Simulation summary

compound	method	remark	result
single Cu atom adsorbed on clean NiAl(110)	r2SCAN+rVV10	-	nearest-neighbor Ni distance at the lowest-energy site 2.33 Å; Δz from the clean surface's topmost atom, at the most stable binding site 1.57 Å; QTAIM (Bader) charge at the minimum-energy site -0.35 e; adatom local spin magnetic moment, magnitude, by Hirshfeld analysis at the energetically most favorable site 0.00 μB
single Cu adatom on a pseudomorphic Ni bilayer on Cu(100)	GGA-PBEsol	the added element's arrangement is assumed	nearest-neighbor Ni distance at the lowest-energy site 2.37 Å; Δz from the clean surface's topmost atom, at the most stable binding site 1.52 Å; QTAIM (Bader) charge at the minimum-energy site 0.02 e; adatom local spin magnetic moment, magnitude, by Hirshfeld analysis at the energetically most favorable site 0.01 μB
Co adatom on Ni(111)	RPBE	-	nearest-neighbor Ni distance at the lowest-energy site 2.29 Å; Δz from the clean surface's topmost atom, at the most stable binding site 1.75 Å; QTAIM (Bader) charge at the minimum-energy site 0.19 e; adatom local spin magnetic moment, magnitude, by Hirshfeld analysis at the energetically most favorable site 2.22 μB; hcp-site energy referenced to the fcc site -0.021 eV
single Ru adatom on Ni(1 ML, pseudomorphic)/Co(0001)	RPBE	the added element's arrangement is assumed	nearest-neighbour distance to Ni at the saddle point for the most facile hop 2.33 Å; adatom z coordinate at the saddle point of the easiest hop, with the clean surface's topmost atom at z = 0 1.84 Å; Bader charge at the saddle point of the lowest-barrier hop 0.02 e; magnitude of the Hirshfeld atomic spin population N↑ − N↓ of the adatom at the easiest hop's saddle point 2.38 μB